Simulation summary

crystal	symmetry	case	functional	remark	pair association energy (negative favors association) [eV]
monoclinic Sc2PdPt8Bi	Cm	short dopant–dopant distance	HISS	doubtful: it includes the strain energy of another functional's geometry	-0.332